[r²SCAN] CoNiSi2 in P21, +2.4% biaxial strain in the (010) plane: lattice constant a = 4.516 Å, unit cell dimension b = 4.330 Å, c lattice constant = 4.526 Å, volumetric mass density = 6.521 g/cm³, average nearest-neighbor distance = 2.314 Å, shortest bond length from Ni to its first coordination sphere = 2.323 Å
[PBEsol+DMFT] Cs2FeBrF6 in I4/mmm, +2.4% uniaxial strain along [110]: largest lasting magnetic moment of any d shell in the paramagnetic regime = 4.793 Bohr magnetons, maximum equal-time d-shell moment = 4.812 Bohr magnetons